Computed values

| crystal | symmetry | case | functional | remark | result |
|---|---|---|---|---|---|
| GaAs | - | As-site vacancy, M_tot = 0 μ_B at q = +1, M_tot = 1 μ_B at q = 0 | r2SCAN | one charge is never the lowest (negative U); the carrier changes its orbital on the way; such barriers missed their lab check, and real ones can be far lower | electron capture barrier from Marcus theory (initial charge state +1) 0.00 eV; classical barrier to hole trapping by the defect in charge state 0, from configuration-coordinate curves 0.19 eV; Marcus barrier for valence-band hole capture by the 0 charge state 0.04 eV |
| cubic diamond (C) | - | Hg substitutional, M_tot = 1 μ_B at q = -1, M_tot = 0 μ_B at q = -2 | r2SCAN | the carrier changes its orbital on the way; such barriers missed their lab check, and real ones can be far lower | electron capture barrier from Marcus theory (initial charge state -1) 1.99 eV |
| β-Si3N4 | P63/m | vacancy of N, on the N site with 3 Si neighbours at a mean 1.74 Å, net spin 1 μB at charge 0 and 0 μB at charge -1, in a metastable form at charge 0 | HISS | such barriers missed their lab check, and real ones can be far lower | electron capture barrier from Marcus theory (initial charge state 0) 0.87 eV; classical barrier to hole trapping by the defect in charge state -1, from configuration-coordinate curves 1.80 eV; Marcus barrier for valence-band hole capture by the -1 charge state 1.40 eV |
| wurtzite GaN | P63mc | Rh on Ga's site, net spin 1 μB at charge +1 and 2 μB at charge 0 | HISS | such barriers missed their lab check, and real ones can be far lower | electron capture barrier from Marcus theory (initial charge state +1) 1.23 eV; Marcus barrier for valence-band hole capture by the 0 charge state 0.27 eV |
| monoclinic HfO2 | - | P atom occupying an O lattice site, O site surrounded by 3 Hf atoms averaging 2.08 Å away, m_tot(q = +1) = 0 μB, m_tot(q = 0) = 1 μB | DD-r2SCAN | it has rearranged away from the named sites; a lower electronic state was found; one charge is never the lowest (negative U); the carrier changes its orbital on the way; such barriers missed their lab check, and real ones can be far lower | electron capture barrier from Marcus theory (initial charge state +1) 0.02 eV |
| AlN | - | complex of a Be atom occupying an Al lattice site and an Al-site vacancy, M_tot = 1 μ_B at q = -1, M_tot = 0 μ_B at q = -2 | HISS | the spin is unsure; may be a broken-symmetry spin state; the pair isn't bound at some charges; such barriers missed their lab check, and real ones can be far lower | Marcus barrier for valence-band hole capture by the -2 charge state 1.03 eV |
| monoclinic ZrO2 | P21/c | Hg on Zr's site, net spin 1 μB at charge -1 and 0 μB at charge -2 | HSE06 | one charge is never the lowest (negative U); the host also self-traps holes; such barriers missed their lab check, and real ones can be far lower | Marcus barrier for valence-band hole capture by the -2 charge state 0.06 eV |
| 4H-SiC | - | Mo atom occupying a Si lattice site, quasi-cubic Si site, spin moment 1 μB in charge state +1 and 2 μB in charge state 0 | HISS | such barriers missed their lab check, and real ones can be far lower | Marcus barrier for valence-band hole capture by the 0 charge state 0.58 eV |